{"formula": "KLaSn2O6", "sg": "I-42m", "case": "+1% biaxial strain in the (001) plane", "xc": "DFT (r2SCAN)", "total energy per atom referenced to zero strain [meV per atom]": 2.125, "⟨σ∥⟩ (tension positive) [GPa]": 2.824}
{"formula": "Ti2CrN3", "sg": "I4/mmm", "case": "-2.25% biaxial strain in the (001) plane, other dimensions held", "xc": "MACE-MPA-0 (machine-learned potential)", "total energy per atom referenced to zero strain [meV per atom]": 22.10, "⟨σ∥⟩ (tension positive) [GPa]": -18.90}
{"formula": "Y2Ni4AlSi3", "sg": "P-4m2, #115", "case": "under biaxial strain of +1.6% in the (001) plane, other dimensions fixed", "xc": "PET-OMat-S (machine-learned potential)", "total energy per atom referenced to zero strain [meV per atom]": 6.477, "⟨σ∥⟩ (tension positive) [GPa]": 4.135}
{"formula": "Ti2W5", "sg": "C2/m, #12", "case": "-0.8% [010] uniaxial strain", "xc": "PET-OMat-S (machine-learned potential)", "total energy per atom referenced to zero strain [meV per atom]": 0.780, "uniaxial stress (+ tensile, − compressive) [GPa]": -1.934}
{"formula": "Ca2MoO5", "sg": "C2", "case": "-2.25% biaxial strain in the (001) plane", "xc": "DFT (r2SCAN)", "total energy per atom referenced to zero strain [meV per atom]": 6.306, "⟨σ∥⟩ (tension positive) [GPa]": -2.731}
{"formula": "Ba2LaTaO6", "sg": "R-3, #148", "case": "uniaxially strained by +1.5% along [1-100], zero transverse strain", "xc": "DFT (PBEsol)", "total energy per atom referenced to zero strain [meV per atom]": 1.777, "uniaxial stress (+ tensile, − compressive) [GPa]": 2.872}
{"formula": "Cd2Zn5Te7", "sg": "R3m, #160", "case": "(0001) biaxial strain, ε = +1%", "xc": "DFT (r2SCAN)", "total energy per atom referenced to zero strain [meV per atom]": 1.538, "⟨σ∥⟩ (tension positive) [GPa]": 0.875}
{"formula": "Sc8Fe3RuPd4", "sg": "I4/mmm", "case": "+1% uniaxial strain along [001], other dimensions held", "xc": "PET-OMat-S (machine-learned potential)", "total energy per atom referenced to zero strain [meV per atom]": 0.811, "uniaxial stress (+ tensile, − compressive) [GPa]": 1.535}
{"formula": "Ti3RuCoCu", "sg": "I4/mmm, #139", "case": "(001) biaxial strain, ε = -0.75%", "xc": "PET-OMat-S (machine-learned potential)", "total energy per atom referenced to zero strain [meV per atom]": 0.996, "⟨σ∥⟩ (tension positive) [GPa]": -1.477}
{"formula": "Ta3Ru4Cu", "sg": "Pmmm, #47", "case": "uniaxially strained by +2% along [001], zero transverse strain", "xc": "MACE-MPA-0 (machine-learned potential)", "total energy per atom referenced to zero strain [meV per atom]": 7.096, "uniaxial stress (+ tensile, − compressive) [GPa]": 7.264}
{"formula": "CrFe5Al2", "sg": "I4/mmm, #139", "case": "-2.4% [001] uniaxial strain", "xc": "PET-OMat-S (machine-learned potential)", "total energy per atom referenced to zero strain [meV per atom]": 3.880, "uniaxial stress (+ tensile, − compressive) [GPa]": -4.720}
{"formula": "In2F3", "sg": "C2/m, #12", "case": "(001) biaxial strain, ε = +0.75%", "xc": "DFT (PBEsol)", "total energy per atom referenced to zero strain [meV per atom]": 0.137, "⟨σ∥⟩ (tension positive) [GPa]": 0.438}
{"formula": "WTeO6", "sg": "Cmmm, #65", "case": "(100) biaxial strain, ε = +1.6%", "xc": "PET-MAD-S 1.6 (machine-learned potential)", "total energy per atom referenced to zero strain [meV per atom]": 10.49, "⟨σ∥⟩ (tension positive) [GPa]": 6.994}
{"formula": "Cd2Ga2O5", "sg": "R3m, #160", "case": "sheared by +5.4% between the [0001] and [11-20] axes", "xc": "DFT (r2SCAN)", "total energy per atom referenced to zero strain [meV per atom]": 2.305, "stress in shear [GPa]": 1.061}
{"formula": "PtAu5", "sg": "P-62m, #189", "case": "-3% [1-100] uniaxial strain", "xc": "EAM (force field)", "total energy per atom referenced to zero strain [meV per atom]": 5.552, "uniaxial stress (+ tensile, − compressive) [GPa]": -3.310}
{"formula": "BaCu2P2", "sg": "I4/mmm, #139", "case": "(100) biaxial strain, ε = +3.6%", "xc": "DFT (r2SCAN)", "remark": "doubtful", "total energy per atom referenced to zero strain [meV per atom]": 21.51}
{"formula": "Cd5ZnS3Se3", "sg": "P3m1, #156", "case": "under biaxial strain of -2.25% in the (10-10) plane, other dimensions fixed", "xc": "MACE-MPA-0 (machine-learned potential)", "total energy per atom referenced to zero strain [meV per atom]": 9.428, "⟨σ∥⟩ (tension positive) [GPa]": -2.602}
{"formula": "Sc3C2Ge", "sg": "P63/mmc, #194", "case": "(11-20) biaxial strain, ε = -1.5%", "xc": "MACE-MPA-0 (machine-learned potential)", "total energy per atom referenced to zero strain [meV per atom]": 4.966, "⟨σ∥⟩ (tension positive) [GPa]": -3.500}
{"formula": "Na2Ga2SeTe3", "sg": "Fmm2, #42", "case": "(010) biaxial strain, ε = -1.2%", "xc": "SevenNet-l3i5 (machine-learned potential)", "total energy per atom referenced to zero strain [meV per atom]": 1.329, "⟨σ∥⟩ (tension positive) [GPa]": -0.643}
{"formula": "Ba3SrAu2O", "sg": "C2/m, #12", "case": "-1% [010] uniaxial strain", "xc": "MACE-MPA-0 (machine-learned potential)", "total energy per atom referenced to zero strain [meV per atom]": 0.416, "uniaxial stress (+ tensile, − compressive) [GPa]": -0.401}
{"formula": "Hf3Zr3PdSb2", "sg": "P-62m, #189", "case": "(0001) biaxial strain, ε = +4.5%", "xc": "PET-OMAD-S (machine-learned potential)", "total energy per atom referenced to zero strain [meV per atom]": 44.71, "⟨σ∥⟩ (tension positive) [GPa]": 7.454}
{"formula": "ordered Sc0.6In0.4N", "sg": "Immm, #71", "case": "(100) biaxial strain, ε = -1.5%", "xc": "PET-MAD-S 1.6 (machine-learned potential)", "total energy per atom referenced to zero strain [meV per atom]": 7.370, "⟨σ∥⟩ (tension positive) [GPa]": -6.822}
{"formula": "AlGaNb2O8", "sg": "Cm, #8", "case": "uniaxially strained by +1% along [001], zero transverse strain", "xc": "DFT (r2SCAN)", "total energy per atom referenced to zero strain [meV per atom]": 1.036, "uniaxial stress (+ tensile, − compressive) [GPa]": 3.103}
{"formula": "Cu2HgTiS4", "sg": "I-42m, #121", "case": "uniaxially strained by +2.25% along [100], zero transverse strain", "xc": "DFT (r2SCAN)", "total energy per atom referenced to zero strain [meV per atom]": 2.682, "uniaxial stress (+ tensile, − compressive) [GPa]": 2.079}
{"formula": "Ag3Cu5", "sg": "P2/m", "case": "+3% biaxial strain in the (001) plane, other dimensions held", "xc": "PET-OMat-S (machine-learned potential)", "total energy per atom referenced to zero strain [meV per atom]": 17.42, "⟨σ∥⟩ (tension positive) [GPa]": 6.058}
{"formula": "HfO2", "sg": "Pmn21, #31", "case": "sheared by +2.25% between the [100] and [010] axes", "xc": "DFT (r2SCAN)", "total energy per atom referenced to zero strain [meV per atom]": 1.607, "stress in shear [GPa]": 2.046}
{"formula": "C2N4O4Te3", "sg": "C2/c, #15", "case": "+2.4% [010] uniaxial strain", "xc": "rVV10", "total energy per atom referenced to zero strain [meV per atom]": 1.715, "uniaxial stress (+ tensile, − compressive) [GPa]": 1.250}
{"formula": "hexagonal Pd2Si", "case": "under biaxial strain of +2% in the (10-10) plane, other dimensions fixed", "xc": "PET-OMAD-S (machine-learned potential)", "total energy per atom referenced to zero strain [meV per atom]": 12.66, "⟨σ∥⟩ (tension positive) [GPa]": 6.987}
{"formula": "Ba6Se4S", "sg": "C2/m", "case": "+2% biaxial strain in the (100) plane", "xc": "DFT (r2SCAN)", "total energy per atom referenced to zero strain [meV per atom]": 5.043, "⟨σ∥⟩ (tension positive) [GPa]": 1.072}
{"formula": "calcite-type InBO3", "case": "-1% [1-100] uniaxial strain", "xc": "DFT (PBEsol)", "total energy per atom referenced to zero strain [meV per atom]": 0.788, "uniaxial stress (+ tensile, − compressive) [GPa]": -2.218}
{"formula": "Yb2AgAuIn4", "sg": "Amm2, #38", "case": "+1.5% [010] uniaxial strain", "xc": "DFT (PBEsol)", "total energy per atom referenced to zero strain [meV per atom]": 1.055, "uniaxial stress (+ tensile, − compressive) [GPa]": 1.074}
{"formula": "CaAgSb", "sg": "Pnma, #62", "case": "(001) biaxial strain, ε = +1%", "xc": "DFT (PBEsol)", "total energy per atom referenced to zero strain [meV per atom]": 1.159, "⟨σ∥⟩ (tension positive) [GPa]": 0.860}